Calculated properties

[WC] ordered Ba0.5Sr0.5Au2 [P6/mmm] (remark: doubtful: it includes the strain energy of another functional's geometry): formation energy = -0.69 eV per atom
[PET-OMAD-S (machine-learned potential)] CdSe3TeZn3 [Pmm2]: formation energy = -0.56 eV per atom
[DFT (r2SCAN)] Hg4Zn4Se7S [P1]: formation energy = -0.55 eV per atom
[DFT (LDA)] zinc silicon nitride [R3m] (remark: doubtful: it includes the strain energy of another functional's geometry): formation energy = -0.98 eV per atom
[DFT (LDA)] AsAuKRb [P21/m] (remark: doubtful: it includes the strain energy of another functional's geometry): formation energy = -0.50 eV per atom
[r2SCAN+rVV10] ordered Al0.5In0.5Ni [P63/mmc]: formation energy = -0.36 eV per atom
[SevenNet-l3i5 (machine-learned potential)] In2ScY2 [Immm] (remark: doubtful: it relaxed to a cell whose proportions differ from the given one's by over 8%): formation energy = -0.40 eV per atom
[TPSS] LiAgCdSiSe3Te [P1] (remark: doubtful: it includes the strain energy of another functional's geometry): formation energy = -0.51 eV per atom